Computed values

Within HSE, LuBiO<sub>4</sub> (P2<sub>1</sub>/c) (+1% uniaxial strain along [001]) is found to have a lattice constant a of 7.703 Å, a lattice constant b of 5.376 Å, a lattice constant c of 7.742 Å, a density of 9.362 g/cm³, a mean distance to the nearest neighbour of 2.084 Å and a shortest distance from Bi to its first shell of neighbours of 2.034 Å.

Within PBEsol+D3(BJ), a nanosheet of SnS<sub>2</sub> (+1% biaxial strain in its plane) is found to have an ionization potential of 6.78 eV.

MoNi<sub>3</sub>Cu<sub>4</sub> (P-4m2) was studied in DFT-LDA, where its bulk modulus equals 225 GPa.

MgNi<sub>6</sub>As<sub>4</sub> (P-6m2) was studied in PBEsol+SOC, where its density of states within about 0.4 eV of the Fermi level equals 0.564 states/eV per atom.

In<sub>2</sub>MnZnF<sub>6</sub> (Fm-3m) (-1% uniaxial strain along [110]) was studied in PBEsol+U, where its volume equals 14.5 Å³ per atom.

Within r²SCAN, LaLu2Co2B2O3 (I4/mmm) is found to have a density of states within about 0.2 eV of the Fermi level of 0.266 states/eV per atom.

Within GGA-PBEsol, ScIn<sub>2</sub>Al<sub>2</sub>N<sub>5</sub> (R3m) (on the lattice of ScIn2Ga2N5) is found to have a theoretical band gap of 0.80 eV.

wurtz-stannite AgCd<sub>2</sub>GaS<sub>4</sub> (-1.5% biaxial strain in the (001) plane) was studied in r²SCAN, where its hole mass (harmonic mean over directions) equals 0.515 m_e, its energy relative to the unstrained cell equals 3.610 meV/atom and its mean in-plane stress, positive in tension equals -1.519 GPa.

Al<sub>7</sub>P<sub>6</sub>Sb (Cm) (+1.5% uniaxial strain along [010], other dimensions held) was studied in r²SCAN, where its hole mass (harmonic mean over directions) equals 0.370 m_e, its energy relative to the unstrained cell equals 2.338 meV/atom and its uniaxial stress, positive in tension equals 2.304 GPa.

Within r²SCAN, CaHgSn (P6<sub>3</sub>/mmc) (on the lattice of CaZnSn) is found to have a density of states within about 0.2 eV of the Fermi level of 0.237 states/eV per atom.

Within HSE, CsHBr<sub>2</sub> (I4/mcm) (+0.75% shear strain between [110] and [001]) is found to have a mean distance to the nearest neighbour of 2.218 Å, a shortest distance from Cs to its first shell of neighbours of 3.775 Å and a longest distance from Cs to its first shell of neighbours of 3.798 Å.

Within PET-OMAD-S (machine-learned potential), Cu4Cd3PbBi4 (P-43m) is found to have a longitudinal speed of sound in a polycrystal of 2.939 km/s, a transverse speed of sound in a polycrystal of 1.279 km/s and an elastic Debye temperature of 151.7 K.

GeTe<sub>2</sub> (Pa-3) was studied in r²SCAN, where its shear modulus (Hill average) equals 9.11 GPa, its Young's modulus (Hill average) equals 25.25 GPa, its elastic constant C11 equals 50.58 GPa, its elastic constant C12 equals 30.11 GPa, its elastic constant C44 equals 8.43 GPa and its Poisson's ratio (Hill average) equals 0.386.

Within EAM (force field), Ti<sub>3</sub>MoCo<sub>4</sub> (R-3m) is found to have a shear modulus (Hill average) of 40.51 GPa, a Young's modulus (Hill average) of 110.7 GPa, an elastic constant C11 of 232.3 GPa, an elastic constant C12 of 105.1 GPa, an elastic constant C13 of 76.31 GPa and an elastic constant C33 of 258.9 GPa.

Within r²SCAN, Ca<sub>3</sub>In<sub>3</sub>Si<sub>2</sub>TaO<sub>14</sub> (P321) (on the lattice of Ca3Ga3Si2TaO14) is found to have a theoretical band gap of 3.96 eV.

Within DFT-LDA, quaternary Heusler CrFeCoGe (F-43m) is found to have a density of states within about 0.2 eV of the Fermi level of 0.792 states/eV per atom, a mean Fermi velocity of 1.342 10⁵ m/s, a spin polarisation near the Fermi level of 97.08 % and a largest spin moment on one atom of 1.538 μB.